Simulation summary

| formula | symmetry | system | method | calculated band gap [eV] | expt. |
|---|---|---|---|---|---|
| (110)-oriented zinc-blende ZnS surface | - | 9.5 Å thick | PBE0@PBE | 4.3 | bulk ZnS (sphalerite, F-43m): band gap 3.6 eV (at Γ) |
| Si2CGe | P3m1 | (11-20) surface, 3.4 Å film | DFT-PBEsol | 0.0 | - |